Crystal  Space group  Case  Theory  Remark  Defect formation enthalpy ΔHf [eV]
trigonal NaSrVF6  P312  neutral Na_i center, 27-atom host supercell, chemical potentials taken from the elemental phases  r2SCAN+D3(BJ)  -  -1.19
tetragonal Ta5Sb4  I4/m  neutral V_Ta center (13-fold site), antimony-rich, 27 atoms/cell  HSE06 hybrid DFT  doubtful: it includes the strain energy of another functional's geometry  1.65
trigonal Zr2TiSn2Se10  P3m1  neutral Zr_Sn center (site 1 of 2), 45-atom host supercell, chemical potentials taken from the elemental phases  rVV10  -  -2.46
orthorhombic Ca2GeP2  Cmc21  neutral V_P center (5-fold site), 30-atom host supercell, chemical potentials taken from the elemental phases  SevenNet-l3i5 (machine-learned potential)  -  1.24
trigonal sodium hexafluorozirconate (Na2ZrF6)  P-31m  neutral V_Na center, 27-atom host supercell, chemical potentials taken from the elemental phases  GGA-PBEsol  -  6.79
trigonal K2MgCoH6  P-3  neutral H_i center, 30-atom host supercell, chemical potentials taken from the elemental phases  optPBE-vdW  doubtful: it includes the strain energy of another functional's geometry  -0.23
tetragonal Pt8In2P  P4/mmm  neutral In_Pt center (site 3 of 3), 33-atom host supercell, chemical potentials taken from the elemental phases  r2SCAN meta-GGA  -  0.58
trigonal Si4GeSn3  P3m1  neutral V_Si center (site 3 of 4), 32-atom host supercell, chemical potentials taken from the elemental phases  revTPSS  doubtful: it includes the strain energy of another functional's geometry  1.51
tetragonal MnPd9Ga2  P4/mmm  neutral V_Pd center (site 3 of 4), 48-atom host supercell, chemical potentials taken from the elemental phases  PET-OMat-S (machine-learned potential)  not the ground state  0.95
tetragonal RuCo2CuAl4  P4/mmm  neutral V_Co center (site 1 of 2), 32-atom host supercell, chemical potentials taken from the elemental phases  HSE06 hybrid DFT  doubtful: it includes the strain energy of another functional's geometry  0.34
SrCa2Au  P4/mmm  neutral Sr vacancy, 32-atom cell, from the pure elements  AM05  -  0.95
orthorhombic VCu5Al2  Pmmm  neutral Cu_V center, 32-atom host supercell, chemical potentials taken from the elemental phases  GGA-PBEsol  -  -0.16
trigonal Na2SrO2  P-3m1  neutral V_Na center, 45-atom host supercell, chemical potentials taken from the elemental phases  optPBE-vdW  doubtful: it includes the strain energy of another functional's geometry  2.35
hexagonal TaNi6Zn  P-6m2  neutral Zn_Ni center (site 1 of 2), 24-atom host supercell, chemical potentials taken from the elemental phases  GGA-PBEsol  -  0.20
monoclinic NaScAs2O7  C2  neutral V_As center, 33-atom host supercell, chemical potentials taken from the elemental phases  rMS-RPBEl  doubtful: it includes the strain energy of another functional's geometry  8.04
rhombohedral NaIrPb2O6  R3  neutral Pb_Na center, 40-atom host supercell, chemical potentials taken from the elemental phases  GGA-PBEsol  -  1.23
tetragonal Zr2TiSn  P4/mmm  neutral Ti_Sn center, 32-atom host supercell, chemical potentials taken from the elemental phases  PET-OMAD-S (machine-learned potential)  -  1.85
monoclinic Ag4CuIn  Cm  neutral V_In center (12-fold site), 36-atom host supercell, chemical potentials taken from the elemental phases  SevenNet-l3i5 (machine-learned potential)  -  0.44
triclinic RaGa2SiSe6  P1  neutral V_Se center (site 3 of 6), 30-atom host supercell, chemical potentials taken from the elemental phases  OFR2  doubtful: it includes the strain energy of another functional's geometry  2.02
trigonal La2Pd6B  P-3m1  neutral B_i center, 27-atom host supercell, chemical potentials taken from the elemental phases  MS0  doubtful: it includes the strain energy of another functional's geometry  1.25
tetragonal Zr3GeO8  I-42m  neutral Ge_Zr center (4-fold site), 24-atom host supercell, chemical potentials taken from the elemental phases  GGA-PBEsol  -  5.77
monoclinic CsK3Au2Sb2  Pm  neutral V_Cs center, 32-atom host supercell, chemical potentials taken from the elemental phases  SevenNet-l3i5 (machine-learned potential)  doubtful: it relaxed to a cell whose proportions differ from the given one's by over 8%  0.75
trigonal CaZnGe  P31m  neutral Ca_Ge center (3-fold site), 27-atom host supercell, chemical potentials taken from the elemental phases  GGA-PBEsol  -  3.77
hexagonal Mg3Hf3Zr  P63/m  neutral Hf_i center, 28-atom host supercell, chemical potentials taken from the elemental phases  GGA-PBEsol  -  2.51